Simulation summary

formula  symmetry  system  lab value  theory  remark  result
CoNi2  C2/m  -  -  DFT (PBEsol)  -  average volume per atom 10.4 Å³ per atom
monoclinic C1 Ge2 Pb1 Si2  Cm  -  -  r2SCAN meta-GGA  -  average volume per atom 20.0 Å³ per atom
tetragonal scandium bismuth aluminum oxide (ScBiAl<sub>2</sub>O<sub>6</sub>)  P4<sub>2</sub>/mcm  -  -  SevenNet-0+D3(BJ) (machine-learned potential)  -  frequency of the highest optical mode at Γ in the computed cell 779.9 cm⁻¹
(001) alpha-PbO2-type GeO<sub>2</sub> surface  -  thickness t = 7.3 Å  -  DFT (PBEsol)  -  electron affinity 5.36 eV
(10-11) trigonal Te surface  P3<sub>1</sub>21  thickness t = 12.8 Å  -  DFT (PBEsol)  -  average nearest-neighbor distance 2.885 Å; distance between the top and bottom atomic planes of the slab 9.560 Å; shortest interatomic distance 2.815 Å
YPt2Si2  P4/nmm  neutral Si-on-Pt antisite (4-fold site), 30-atom cell  -  DFT (PBEsol)  -  D(E) averaged from about 0.4 eV below to about 0.4 eV above E<sub>F</sub> 0.364 states/eV per atom
AlCu  C2/m  (100) surface, 17.3 Å film  -  DFT (PBE)  -  E<sub>vac</sub> − E<sub>F</sub> 4.43 eV
(010) monoclinic ordered In<sub>0.5</sub>Sc<sub>0.5</sub>N surface  Cm  thickness t = 8.9 Å  -  DFT (PBEsol)  -  specific surface energy 1.54 J/m^2
monoclinic S1 Se1 Sn1  C2/m  sheet, 3 layers thick  -  HSE06@PBE  -  computed direct band gap 1.699 eV
monoclinic zirconium silicide (ZrSi<sub>2</sub>)  C2/c  substitutional Hf impurity at the Zr site, 1/10 substitution  -  PET-OMat-S (machine-learned potential)  -  substitution energy E<sub>sub</sub> 0.27 eV
orthorhombic ordered Hf<sub>0.5</sub>Ti<sub>0.5</sub>O<sub>2</sub>  Pmn2<sub>1</sub>  -  -  HSE06 hybrid DFT  -  computed direct band gap 5.130 eV
rhombohedral scandium indium oxide (ScIn<sub>3</sub>O<sub>6</sub>)  R3  substitutional Cd impurity at the In site (site 2 of 3), 16.7% Cd doping  -  mBJ  -  total spin magnetic moment of the cell 1 μB; largest local magnetic moment (spin contribution) 0.232 μB
(110) rock-salt NaI surface  -  thickness t = 11.3 Å  -  PET-OMat-S (machine-learned potential)  -  specific surface energy 0.18 J/m^2
rhombohedral N2 Si1 Zn1  R3m  -  -  PW91  doubtful: it includes the strain energy of another functional's geometry  E<sub>f</sub> -0.44 eV/atom
trigonal As5 Eu3 P1 Zn6  P31m  -  -  MACE-MPA-0 (machine-learned potential)  -  compression modulus 61 GPa
ZrS2  P21/c  (010) surface, 6.3 Å film  -  PBE0@PBE  -  computed direct band gap 2.748 eV
rhombohedral C1 Hf2 N1  R-3m  substitutional P impurity at the C site, 25% P doping  -  DFT (PBEsol)  -  a 3.287 Å; lattice parameter c 16.00 Å; average distance from the dopant site to its 6 nearest neighbors 2.423 Å; ΔV/V (per-atom volumes) 5.328 %
(001) PbCl2-type ThS<sub>2</sub> surface  Pnma  thickness t = 4.3 Å  -  HSE03  -  VBM depth below vacuum 7.30 eV
titanium silicide (TiSi)  -  (010) film, ~10 Å thick, outermost Ti replaced by Zr  -  SCAN  -  E<sub>vac</sub> − E<sub>F</sub> 3.25 eV
orthorhombic ordered Al<sub>0.25</sub>In<sub>0.5</sub>Ga<sub>0.25</sub>Te  I222  -  -  DFT (PBEsol)  -  E<sub>f</sub> -0.15 eV/atom
orthorhombic hafnium tin oxide (HfSnO<sub>4</sub>)  Cmmm  (100) facet, thickness t = 10.1 Å  -  HSE06@PBE  -  VBM depth below vacuum 8.47 eV
rhombohedral ordered Ge<sub>0.1</sub>Si<sub>0.9</sub>  R3m  substitutional Ga impurity at the Si site (site 5 of 9), 1/36 substitution  -  PBEsol0  doubtful: the k-mesh, or the interpolation on it, may be too coarse  computed largest eigenvalue gap in the neighborhood of the Fermi level 0.968 eV
β-Si3N4  P63/m  (0001) surface, 4.4 Å film  bulk Si3N4 (amorphous): band gap = 5.0 eV (298 K)  PBE+D3(BJ)  -  computed energy gap 1.36 eV
trigonal ordered Mg<sub>0.25</sub>Cd<sub>0.5</sub>Zn<sub>0.25</sub>S  P3m1  substitutional Cu impurity at the Zn site, 1/4 substitution  -  r2SCAN meta-GGA  doubtful: the moment doesn't fit the electron count, so bands are partly filled on this k-mesh  computed largest eigenvalue gap in the neighborhood of the Fermi level 1.972 eV; computed E<sub>LUMO</sub> − E<sub>HOMO</sub> 0.000 eV